PBE0-D3(BJ) gives the gas-phase reaction Ge(nPr)4 → Ge(nPr)3 + nPr a DH_298 (bond dissociation enthalpy) of 311.8 kJ mol⁻¹ and a ΔS_rxn at 298 K and 1 bar of 218 J/(mol K).
rev-vdW-DF2 gives the OH adlayer on the Al-terminated RuAl(100) surface (1.07 nm² surface supercell) (remark: at best metastable in rev-vdW-DF2; lies above a mixture of thinner and denser layers in rev-vdW-DF2) a Φ(θ = 15.8 nm⁻²) of 3.52 eV and a Bader net charge per adsorbed species (mean) at 15.8/nm² of -0.85 e.